First-principles data

formation of SiH3* and HCl* from SiH4* and Cl* on Si-terminated MoSi2(10-11) (hexagonal phase); rev-vdW-DF2; Si-H distance in the transition state (breaking bond) 2.07 Å; H-Cl distance in the transition state (forming bond) 1.59 Å; magnitude of the transition state's imaginary frequency (rigid slab) 610 cm-1; net Bader charge on the adsorbate in the transition state -0.21 e; zero-point correction to the forward barrier -0.12 eV
dissociation of adsorbed Si3H8 into adsorbed SiH3SiH2SiH2 and H on the Ni/Si-terminated NiSi(111) surface; rev-vdW-DF2; Si-H distance in the transition state (breaking bond) 1.88 Å; magnitude of the transition state's imaginary frequency (rigid slab) 371 cm-1; net Bader charge on the adsorbate in the transition state -0.23 e; zero-point correction to the forward barrier -0.05 eV